Calculations on BaYAs (barium yttrium arsenide) [I4/mmm] (+2% biaxial strain in the (110) plane, other dimensions held) with PET-OMAD-S (machine-learned potential) yield an E_strain of 9.184 meV atom⁻¹ and a ⟨σ_∥⟩ (tension positive) of 2.570 GPa.

With LDA, we obtain for Ba3ZrHf2O9 [P4/mmm] (-3% uniaxial strain along [001]) an E_strain of 15.15 meV atom⁻¹ and an applied uniaxial stress (σ > 0 for tension) of -11.77 GPa.

With PBE, we obtain for TaNb3Bi4 [Pmm2] (+2% uniaxial strain along [001], other dimensions held) an E_strain of 3.376 meV atom⁻¹ and an applied uniaxial stress (σ > 0 for tension) of 2.434 GPa.

With PBE, we obtain for Ba2ScNbO6 (barium scandium niobium oxide) [P4/mmm] (-0.5% uniaxial strain along [110]) an E_strain of 0.295 meV atom⁻¹ and an applied uniaxial stress (σ > 0 for tension) of -1.197 GPa.

With GFN1-xTB (tight binding), we obtain for CuAu-ordered GaInP2 (+1% biaxial strain in the (001) plane) an E_strain of 1.383 meV atom⁻¹ and a ⟨σ_∥⟩ (tension positive) of 0.917 GPa.

With PET-OMat-S (machine-learned potential), we obtain for CHfN2Zr2 [Imm2] (+1.8% shear strain between [001] and [100]) an E_strain of 2.268 meV atom⁻¹ and a tangential stress of 3.283 GPa.

Calculations on Zn2ZrTiO6 (zinc zirconium titanium oxide) [C2/m] (+2% biaxial strain in the (001) plane) with rigid-ion Morse (force field) yield an E_strain of 7.974 meV atom⁻¹ and a ⟨σ_∥⟩ (tension positive) of 5.075 GPa.

Calculations on As2GaIn2Sb [Imm2] (+1.5% biaxial strain in the (001) plane, other dimensions held) with PBE yield an E_strain of 4.089 meV atom⁻¹ and a ⟨σ_∥⟩ (tension positive) of 1.461 GPa.